[HSE] alpha-Al2O3, magnesium–vacancy complex (Mg_Al–Vac_Al), charge -1, spin 1/2, about C1 symmetry, nucleus: Al with 6 O at 1.85 to 1.96 Å, 3.98 Å from the atom with the most spin (remark: the ground state is unsure): quadrupole coupling eQVzz/h of ²⁷Al = 2.74 MHz, field-gradient asymmetry η = 0.63, net spin on the atom (in its Voronoi cell) = 0.006 electrons, net s spin on the atom (in its PAW sphere) = 0.001 electrons, net p spin on the atom (in its PAW sphere) = 0.003 electrons, net d spin on the atom (in its PAW sphere) = 0.002 electrons
[r2SCAN on HSE06 geometries] AlN, interstitial carbon atom, charge +3, spin 1/2, about C3v symmetry, nucleus: Al with 4 N at 1.86 to 2.01 Å, 2.45 Å from the atom with the most spin, mean of 3 alike (remark: this charge is never the stable one; a lower, rearranged state exists): quadrupole coupling eQVzz/h of ²⁷Al = 13.6 MHz, net spin on the atom (in its Voronoi cell) = 0.017 electrons